Simulation summary

With RPBE//r2SCAN+rVV10, we obtain for a neutral Mg atom on Ga's site in GaN (10-10) (clean surface, in-plane strain +3.0%) (slab model with a 1.40 nm² lateral cell) (remark: r2SCAN+rVV10 missed its lab check; a carrier lies partly on the slab's underside; its electronic state is in doubt; may include the trapping of the dopant's carrier) an E(top layer) − E(layer 6) of -0.70 eV, a ΔE_seg from layer 6 to layer 2, negative when the atom prefers layer 2 of 0.16 eV, an E(layer 3) − E(layer 6) of -0.34 eV and an energy change on moving the atom from the sixth to the fourth layer of -0.01 eV.